Q: What does LDA (SIESTA, unrelaxed, basis: double-ζ polarised, transmission mesh ang: 130) give for a Σ3 (110) twist grain boundary in Mo with O at interstitial site 1?
A: The RA product is 1.137 fΩ m².

Task: estimate the PET-MAD (a learned potential) result for N hopping along Si⁰-Ge(for Si³⁺)-CH2(for O) at a Si(110)/SiO2 interface, model A (entry 19: Si-Si 2.37 Å, Si-O-Si 139°) at +4.4% strain.
Answer: energy difference for the hop (final minus initial) 0.292 eV and E_m 3.33 eV